When tetragonal Mo1 Pd1 Ta2 (P4/mmm, no. 123) is calculated with PET-OMat-S (machine-learned potential), the lowest optical phonon at the zone centre (negative if imaginary) is 92.98 cm⁻¹.
When tetragonal Mo1 Ni2 Si2 (P4/mbm, no. 127) is calculated with DFT-PBEsol, the lowest optical phonon at the zone centre (negative if imaginary) is 83.90 cm⁻¹.
We ran DFT-PBEsol on tetragonal Ga2 Pt1 Zr2 (P4/mbm, no. 127) and found that its lowest optical phonon at the zone centre (negative if imaginary) is -57.65 cm⁻¹.
When monoclinic Co3 Ir1 Te8 (C2/m, no. 12) is calculated with rVV10, the lowest optical phonon at the zone centre (negative if imaginary) is 54.24 cm⁻¹.
When orthorhombic Fe7 Mn1 (Cmmm, no. 65) is calculated with DFT-PBEsol, the lowest optical phonon at the zone centre (negative if imaginary) is 58.80 cm⁻¹.
We ran SevenNet-0 (machine-learned potential) on Nb4AlC2As (P-6m2) and found that its lowest optical phonon at the zone centre (negative if imaginary) is 62.55 cm⁻¹.
When MoSn5 (I4/mcm) is calculated with PET-OMat-S (machine-learned potential), the lowest optical phonon at the zone centre (negative if imaginary) is 44.23 cm⁻¹.
When tetragonal Co1 Nb8 (I4/mmm, no. 139) is calculated with DFT-r2SCAN, the lowest optical phonon at the zone centre (negative if imaginary) is 106.5 cm⁻¹.
When orthorhombic In1 Mo1 O4 (Cmmm, no. 65) is calculated with PET-OMat-S (machine-learned potential), the lowest optical phonon at the zone centre (negative if imaginary) is 100.8 cm⁻¹.
We ran PET-OMAD-S (machine-learned potential) on MgZn4Se4Te (Cm) and found that its lowest optical phonon at the zone centre (negative if imaginary) is 48.62 cm⁻¹.
When tetragonal Ca1 Ga4 Ti2 (I4/mmm, no. 139) is calculated with PET-OMat-S (machine-learned potential), the lowest optical phonon at the zone centre (negative if imaginary) is 105.4 cm⁻¹.
When tetragonal ordered MgSe0.8Te0.2 (I-4m2, no. 119) is calculated with rVV10, the lowest optical phonon at the zone centre (negative if imaginary) is 43.99 cm⁻¹.
We ran DFT-PBEsol on cubic Ag1 Pd1 Sr2 (Fm-3m, no. 225) and found that its lowest optical phonon at the zone centre (negative if imaginary) is 53.89 cm⁻¹.
We ran DFT-PBEsol on orthorhombic P2 Pd8 Zn3 (Cmmm, no. 65) and found that its lowest optical phonon at the zone centre (negative if imaginary) is 55.48 cm⁻¹.
We ran PET-MAD-S 1.6+D3(BJ) (machine-learned potential) on monoclinic Pt1 Se4 Zr1 (C2/m, no. 12) and found that its lowest optical phonon at the zone centre (negative if imaginary) is 29.05 cm⁻¹.
We ran DFT-PBEsol on Y3CoTe (P21/m) and found that its lowest optical phonon at the zone centre (negative if imaginary) is 64.83 cm⁻¹.